Simulation summary

We ran r²SCAN+rVV10 on C$_{26}$H$_{34}$N$_4$ in P$\bar{1}$ and found that its electron density of states mass is 3.6 m_e, its effective density of conduction states at 300 K is 1.7e+20 per cm³, its distance to the next conduction band is 1.57 eV, its hole mass is 2.1 m_e, its hole density of states mass is 2.6 m_e and its effective density of valence states at 300 K is 1e+20 per cm³. When C$_{10}$H$_{10}$N$_6$ in P$\bar{1}$ is calculated with r²SCAN+rVV10, the electron density of states mass is 8.0 m_e, the effective density of conduction states at 300 K is 5.7e+20 per cm³, the distance to the next conduction band is 0.00 eV, the hole mass is 4.5 m_e, the hole density of states mass is 8.6 m_e and the effective density of valence states at 300 K is 6.4e+20 per cm³. When C$_{11}$H$_{14}$N$_4$O$_9$Zn in P$\bar{1}$ is calculated with r²SCAN+rVV10, the electron density of states mass is 9.5 m_e, the effective density of conduction states at 300 K is 7.3e+20 per cm³, the distance to the next conduction band is 0.02 eV, the hole density of states mass is 17 m_e, the effective density of valence states at 300 K is 1.8e+21 per cm³ and the distance to the next valence band is 0.06 eV. We ran r2SCAN meta-GGA on Ba2Cu2CmNbO8 in P4/mmm and found that its electron density of states mass is 1.9 m_e, its effective density of conduction states at 300 K is 6.6e+19 per cm³, its distance to the next conduction band of its spin is 0.00 eV, its hole mass is 4.0 m_e, its hole density of states mass is 4.5 m_e and its effective density of valence states at 300 K is 2.4e+20 per cm³.